Formula, System, Functional, Remark, "G_rel of the reactant complex (RC) at 25 °C, with the infinitely separated reactants set to zero [kJ mol⁻¹]", ΔG of the first intermediate (adduct) vs. separated reactants at 25 °C [kJ mol⁻¹], Gibbs free energy change ΔG on going from the separated reactants to the second TS (Si–O bond formation) at 25 °C [kJ mol⁻¹], "G(INT2, adduct) − G(separated reactants) at 25 °C [kJ mol⁻¹]", Gibbs free energy of the third intermediate (adduct) relative to the separated reactants at 25 °C [kJ mol⁻¹], "ΔG_TS4 relative to the sum of the isolated reactants (Si-O scission, T = 25 °C) [kJ mol⁻¹]"
H₃PO₄-assisted Si-O hydrolysis step in aqueous etching of SiO₂ (modeled by the SiF₃-OSi(OH)₃ cluster), "associative attack at 1 molar etchant, with 3 more water molecules included explicitly", PBE0-D3(BJ)/SMD//B3LYP-D4, this method missed its lab check, 7.8, 8.7, 36.4, 23.9, 35.5, 43.5